[Rh(OH)2(H2O)4]+ in aqueous media, octahedral, S = 0; B3LYP-D4/C-PCM with no outer waters; bond length from Rh to hydroxide: 1.972 Å; shortest bond length from Rh to water: 2.056 Å; longest bond length from Rh to water: 2.140 Å